Simulation summary

* Sc2CdN in Cmcm: r²SCAN percentage of the positive CTE contribution offset by negative-Grüneisen modes at room temperature (r2SCAN) 0.00 %, mean linear thermal expansion coefficient at room temperature within the full quasi-harmonic approximation (r2SCAN) 11.7 10⁻⁶/K
* Sc6FeAl2 in Fm-3m: r²SCAN percentage of the positive CTE contribution offset by negative-Grüneisen modes at room temperature (r2SCAN) 2 %, mean linear thermal expansion coefficient at room temperature within the full quasi-harmonic approximation (r2SCAN) 13.3 10⁻⁶/K, high-temperature α_V·B_T (r2SCAN estimate) 2.45 MPa/K
* BaV3O8 in P2_1/m: r²SCAN percentage of the positive CTE contribution offset by negative-Grüneisen modes at room temperature (r2SCAN) 1 %, mean linear thermal expansion coefficient at room temperature within the full quasi-harmonic approximation (r2SCAN) 10.1 10⁻⁶/K, thermoelastic relaxation strength at room temperature (r2SCAN) 7.34 parts per thousand
* TiW2Si6 in I4/mmm: r²SCAN percentage of the positive CTE contribution offset by negative-Grüneisen modes at room temperature (r2SCAN) 0.00 %, mean linear thermal expansion coefficient at room temperature within the full quasi-harmonic approximation (r2SCAN) 7.8 10⁻⁶/K, absolute deviation of the average CLTE at room temperature from 21 × 10⁻⁶/K, calculated with r²SCAN 13.5 10⁻⁶/K